Calculated properties

La₂YIn₃Te₆(010) surface (space group C2/m) (20.0 Å thick) was studied in BEEF-vdW, where its ionization potential (IP) equals 3.9 eV.
Within rVV10, a sheet of Hf₂VSnS₈ (space group P2/m) (1-layer) is found to have a DOS near EF (about ±0.2 eV) of 0.293 states/eV per atom, a spin polarization P close to the Fermi level of 98.18 % and a largest on-site spin moment of 1.006 μ_B.
Al substituting for Fe in Heusler FeCo2Ge (space group Fm-3m) (1 in 8) was studied in DFT-PBEsol, where its DOS near EF (about ±0.4 eV) equals 1.030 states/eV per atom, its total spin magnetic moment of the cell equals 40.42 μ_B and its largest on-site spin moment equals 2.795 μ_B.
Within DFT-HSE06, AgAuCu₂In₈ (space group I4/mmm) is found to have a formation energy per atom of -0.1 eV/atom.